First-principles data

[transition-state theory on r2SCAN+rVV10] single W adatom on a single pseudomorphic layer of Au on Ru(0001) (remark: not checked against measurements; the adatom is metastable, as it's lower once it enters or rearranges the surface; functionals disagree on its spin; the added element's arrangement is assumed): rate constant k_hop(25 °C) per path, easiest direction = 1.5e+10 s⁻¹, rate constant k_hop(100 °C) per path, easiest direction = 4.1e+10 s⁻¹
[transition-state theory on r2SCAN+rVV10] single Ru adatom on a pseudomorphic Ru monolayer on Ir(111) (remark: not checked against measurements; the added element's arrangement is assumed): rate constant k_hop(25 °C) per path, easiest direction = 20000 s⁻¹, rate constant k_hop(100 °C) per path, easiest direction = 900000 s⁻¹, rate constant k_hop(250 °C) per path, easiest direction = 6.8e+07 s⁻¹, rate constant k_hop(400 °C) per path, easiest direction = 7.5e+08 s⁻¹
[transition-state theory on PBEsol with r2SCAN+rVV10's prefactor] a single Cl adatom on Ag(111) (remark: the same calculation in r2SCAN+rVV10 missed its lab check on barriers; only a scale, as the barrier is under 3 kT): rate constant k_hop(100 °C) per path, easiest direction = 1.5e+11 s⁻¹, rate constant k_hop(250 °C) per path, easiest direction = 3.1e+11 s⁻¹, rate constant k_hop(400 °C) per path, easiest direction = 4.7e+11 s⁻¹
[transition-state theory on r2SCAN+rVV10 with PBEsol's prefactor] adsorbed Ni monomer on two Ni monolayers grown pseudomorphically on Cu(111) (remark: not checked against measurements; the added element's arrangement is assumed; only a scale, as the barrier is under 3 kT): rate constant k_hop(100 °C) per path, easiest direction = 1.8e+11 s⁻¹, rate constant k_hop(250 °C) per path, easiest direction = 3.9e+11 s⁻¹, rate constant k_hop(400 °C) per path, easiest direction = 6e+11 s⁻¹
[transition-state theory on RPBE with r2SCAN+rVV10's prefactor] Mo self-adatom on Mo(110) with 25 at.% Si in the outermost layer (remark: not checked against measurements; the added element's arrangement is assumed): rate constant k_hop(25 °C) per path, easiest direction = 0.069 s⁻¹, rate constant k_hop(100 °C) per path, easiest direction = 40 s⁻¹, rate constant k_hop(250 °C) per path, easiest direction = 56000 s⁻¹, rate constant k_hop(400 °C) per path, easiest direction = 3.1e+06 s⁻¹
[transition-state theory on r2SCAN+rVV10 with PBEsol's prefactor] one adsorbed Co atom on an Pd(111) substrate (remark: this method missed its lab check on barriers; the slab's magnetism may be an artefact; only a scale, as the barrier is under 3 kT): rate constant k_hop(250 °C) per path, easiest direction = 2.1e+11 s⁻¹, rate constant k_hop(400 °C) per path, easiest direction = 3.8e+11 s⁻¹
[transition-state theory on PBEsol with r2SCAN+rVV10's prefactor] W/α-Al2O3(0001) (single adatom, clean surface) (remark: the same calculation in r2SCAN+rVV10 missed its lab check on barriers; assumes that the spin changes freely along the path): rate constant k_hop(25 °C) per path, easiest direction = 1.8e-05 s⁻¹, rate constant k_hop(100 °C) per path, easiest direction = 0.058 s⁻¹, rate constant k_hop(250 °C) per path, easiest direction = 590 s⁻¹, rate constant k_hop(400 °C) per path, easiest direction = 97000 s⁻¹
[transition-state theory on r2SCAN+rVV10] a single N adatom on bare TiN(100) (remark: this method missed its lab check on barriers; the program warned about an electronic state; the prefactor is assumed, and may be tenfold off): rate constant k_hop(25 °C) per path, easiest direction = 37 s⁻¹, rate constant k_hop(100 °C) per path, easiest direction = 8400 s⁻¹, rate constant k_hop(250 °C) per path, easiest direction = 4.4e+06 s⁻¹, rate constant k_hop(400 °C) per path, easiest direction = 1.5e+08 s⁻¹
[transition-state theory on PBEsol with r2SCAN+rVV10's prefactor] a single F adatom on Al(111) (remark: the same calculation in r2SCAN+rVV10 missed its lab check on barriers): rate constant k_hop(25 °C) per path, easiest direction = 2.6e+09 s⁻¹, rate constant k_hop(100 °C) per path, easiest direction = 1e+10 s⁻¹, rate constant k_hop(250 °C) per path, easiest direction = 5.1e+10 s⁻¹, rate constant k_hop(400 °C) per path, easiest direction = 1.2e+11 s⁻¹
[transition-state theory on r2SCAN+rVV10] single Ru adatom on monolayer WSe2 (remark: this method missed its lab check on barriers): rate constant k_hop(25 °C) per path, easiest direction = 0.0046 s⁻¹, rate constant k_hop(100 °C) per path, easiest direction = 6.1 s⁻¹, rate constant k_hop(250 °C) per path, easiest direction = 22000 s⁻¹, rate constant k_hop(400 °C) per path, easiest direction = 2e+06 s⁻¹
[transition-state theory on r2SCAN+rVV10] a single Ru adatom on W(110) under 3% of biaxial tension (remark: not checked against measurements): rate constant k_hop(25 °C) per path, easiest direction = 0.0049 s⁻¹, rate constant k_hop(100 °C) per path, easiest direction = 4.0 s⁻¹, rate constant k_hop(250 °C) per path, easiest direction = 8400 s⁻¹, rate constant k_hop(400 °C) per path, easiest direction = 580000 s⁻¹
[transition-state theory on r2SCAN+rVV10] a single Hf adatom on Ta(110) (remark: this method missed its lab check on barriers): rate constant k_hop(25 °C) per path, easiest direction = 1.1e+06 s⁻¹, rate constant k_hop(100 °C) per path, easiest direction = 1.9e+07 s⁻¹, rate constant k_hop(250 °C) per path, easiest direction = 4.9e+08 s⁻¹, rate constant k_hop(400 °C) per path, easiest direction = 3e+09 s⁻¹
[transition-state theory on r2SCAN+rVV10] isolated C adatom on the bare AlN(10-10) surface (remark: this method missed its lab check on barriers): rate constant k_hop(25 °C) per path, easiest direction = 1.3e-25 s⁻¹, rate constant k_hop(100 °C) per path, easiest direction = 5.6e-18 s⁻¹, rate constant k_hop(250 °C) per path, easiest direction = 2.9e-09 s⁻¹, rate constant k_hop(400 °C) per path, easiest direction = 0.00020 s⁻¹
[transition-state theory on RPBE with PBEsol's prefactor] one molybdenum adatom on a 1×1 commensurate iridium overlayer two atomic layers thick on Rh(111) (remark: not checked against measurements; the added element's arrangement is assumed): rate constant k_hop(25 °C) per path, easiest direction = 2200 s⁻¹, rate constant k_hop(100 °C) per path, easiest direction = 150000 s⁻¹, rate constant k_hop(250 °C) per path, easiest direction = 2e+07 s⁻¹, rate constant k_hop(400 °C) per path, easiest direction = 3e+08 s⁻¹
[transition-state theory on r2SCAN+rVV10 with rev-vdW-DF2's prefactor] single Si adatom on clean tetragonal W2N(001) (β-Mo2N structure) (remark: this method missed its lab check on barriers; the slab's magnetism may be an artefact; the surface is metastable, as it has a lower form): rate constant k_hop(25 °C) per path, easiest direction = 4.3e-17 s⁻¹, rate constant k_hop(100 °C) per path, easiest direction = 3.2e-11 s⁻¹, rate constant k_hop(250 °C) per path, easiest direction = 0.00015 s⁻¹, rate constant k_hop(400 °C) per path, easiest direction = 0.78 s⁻¹
[transition-state theory on RPBE] a single Cu adatom on Ni(111) (remark: the same calculation in r2SCAN+rVV10 missed its lab check on barriers; only a scale, as the barrier is under 3 kT): rate constant k_hop(25 °C) per path, easiest direction = 1.4e+11 s⁻¹, rate constant k_hop(100 °C) per path, easiest direction = 2.3e+11 s⁻¹, rate constant k_hop(250 °C) per path, easiest direction = 4.1e+11 s⁻¹, rate constant k_hop(400 °C) per path, easiest direction = 5.7e+11 s⁻¹
[transition-state theory on PBEsol] single Mg adatom on bare α-quartz SiO2(0001), closed by siloxane bridges (remark: the same calculation in r2SCAN+rVV10 missed its lab check on barriers; the prefactor is assumed, and may be tenfold off; only a scale, as the barrier is under 3 kT): rate constant k_hop(25 °C) per path, easiest direction = 5.1e+12 s⁻¹, rate constant k_hop(100 °C) per path, easiest direction = 6.7e+12 s⁻¹, rate constant k_hop(250 °C) per path, easiest direction = 9.8e+12 s⁻¹, rate constant k_hop(400 °C) per path, easiest direction = 1.3e+13 s⁻¹
[transition-state theory on RPBE] single Mo adatom on the Co(0001) surface alloy with 25 at.% Pb in the outermost layer (remark: not checked against measurements; the adatom is metastable, as it's lower once it enters or rearranges the surface; the added element's arrangement is assumed): rate constant k_hop(25 °C) per path, easiest direction = 2.3e-05 s⁻¹, rate constant k_hop(100 °C) per path, easiest direction = 0.061 s⁻¹, rate constant k_hop(250 °C) per path, easiest direction = 500 s⁻¹, rate constant k_hop(400 °C) per path, easiest direction = 73000 s⁻¹
[transition-state theory on r2SCAN+rVV10] one adsorbed Mo atom on an Os(0001) substrate (remark: this method missed its lab check on barriers): rate constant k_hop(25 °C) per path, easiest direction = 120 s⁻¹, rate constant k_hop(100 °C) per path, easiest direction = 14000 s⁻¹, rate constant k_hop(250 °C) per path, easiest direction = 3.5e+06 s⁻¹, rate constant k_hop(400 °C) per path, easiest direction = 7.5e+07 s⁻¹
[transition-state theory on r2SCAN+rVV10] a single W adatom on monolayer 1T-HfS2 (remark: this method missed its lab check on barriers): rate constant k_hop(25 °C) per path, easiest direction = 3.6e-08 s⁻¹, rate constant k_hop(100 °C) per path, easiest direction = 0.00038 s⁻¹, rate constant k_hop(250 °C) per path, easiest direction = 15 s⁻¹, rate constant k_hop(400 °C) per path, easiest direction = 5200 s⁻¹
[transition-state theory on HSE06//r2SCAN+rVV10 with r2SCAN+rVV10's prefactor] a single Ir adatom on bare β-Si3N4(0001) (remark: the same calculation in r2SCAN+rVV10 missed its lab check on barriers; the surface is metastable, as it has a lower form): rate constant k_hop(25 °C) per path, easiest direction = 1.2e-30 s⁻¹, rate constant k_hop(100 °C) per path, easiest direction = 4.2e-22 s⁻¹, rate constant k_hop(250 °C) per path, easiest direction = 2.3e-12 s⁻¹, rate constant k_hop(400 °C) per path, easiest direction = 5.9e-07 s⁻¹
[transition-state theory on r2SCAN+rVV10 with PBEsol's prefactor] lone Pt adatom on Pt(111) capped with one pseudomorphic Ag monolayer (remark: not checked against measurements; the slab's magnetism may be an artefact; the added element's arrangement is assumed): rate constant k_hop(25 °C) per path, easiest direction = 6.4e+10 s⁻¹